Computed values

a pair of adjacent Se vacancies in the same atomic plane of a freestanding 2H-MoSe$_2$ monolayer was studied in HSE (remark: not checked against measurements), where its binding energy (positive if they attract) (between neutral defects) equals 0.08 eV.